{"compound": "Ir(hfac)(CO)2(g) + HCl(g) → IrCl(CO)2(g) + Hhfac(g)", "system": "Hhfac: hexafluoroacetylacetone (enol), hfac: hexafluoroacetylacetonate", "method": "ωB97X-D3(BJ)", "Ir–O interatomic distance for the bond that reacts in the first reactant [Å]": 2.05, "Mayer bond order of the reacting Ir-O bond in the first reactant": 0.88, "Hirshfeld stockholder charge of the first reactant's iridium atom [e]": 0.10, "H–Cl bond length (reacting bond, second reactant) [Å]": 1.28, "second-reactant Mayer bond order for the H–Cl bond that undergoes reaction": 0.99}
{"compound": "reactant complex of the gas-phase protolysis Ir(hfac)(CO)2 + HCOOH → Ir(HCOO)(CO)2 + Hhfac", "system": "singlet; Hhfac: hexafluoroacetylacetone (enol), hfac: hexafluoroacetylacetonate", "method": "ωB97X-D3(BJ)", "scissile Ir–O bond distance [Å]": 2.07, "Mayer bond order of the Ir–O bond broken in the reaction": 0.42, "scissile H–O bond distance [Å]": 1.02, "Mayer bond order of the H–O bond broken in the reaction": 0.85, "Ir-O internuclear distance for the bond formed in going from reactants to products [Å]": 2.10, "Ir–O Mayer BO (bond made in the reaction)": 0.35}
{"compound": "transition state of the gas-phase ligand exchange Ir(acac)3 + BH3 → IrH(acac)2 + BH2OC(CH3)(CHC(CH3)(O))", "system": "singlet path, step 2 of 2; acac: acetylacetonate", "method": "ωB97X-D3(BJ)", "scissile Ir–O bond distance [Å]": 2.05, "Mayer bond order of the Ir–O bond broken in the reaction": 0.41, "scissile B–H bond distance [Å]": 1.88, "Mayer bond order of the B–H bond broken in the reaction": 0.18, "Ir-H internuclear distance for the bond formed in going from reactants to products [Å]": 1.60, "Ir–H Mayer BO (bond made in the reaction)": 0.79}
{"compound": "reactant complex of the gas-phase ligand exchange Ir(acac)3 + AlH3 → IrH(acac)2 + AlH2(acac)", "system": "singlet; acac: acetylacetonate", "method": "ωB97X-D3(BJ)", "scissile Ir–O bond distance [Å]": 2.03, "Mayer bond order of the Ir–O bond broken in the reaction": 0.90, "scissile Al–H bond distance [Å]": 1.59, "Mayer bond order of the Al–H bond broken in the reaction": 0.96, "Ir-H internuclear distance for the bond formed in going from reactants to products [Å]": 3.52, "Ir–H Mayer BO (bond made in the reaction)": 0.00}
{"compound": "product complex of the gas-phase ligand exchange Ir(hfac)(CO)2 + BH3 → IrH(CO)2 + BH2OC(CF3)(CHC(CF3)(O))", "system": "singlet; hfac: hexafluoroacetylacetonate", "method": "ωB97X-D3(BJ)", "scissile Ir–O bond distance [Å]": 2.16, "Mayer bond order of the Ir–O bond broken in the reaction": 0.39, "scissile B–H bond distance [Å]": 3.56, "Mayer bond order of the B–H bond broken in the reaction": 0.00, "Ir-H internuclear distance for the bond formed in going from reactants to products [Å]": 1.60, "Ir–H Mayer BO (bond made in the reaction)": 0.82}